Simulation summary

With HISS, we obtain for Zr5Hg (space group P4/mmm) (remark: without LO-TO splitting) an ω_max(Γ) of 196 cm-1.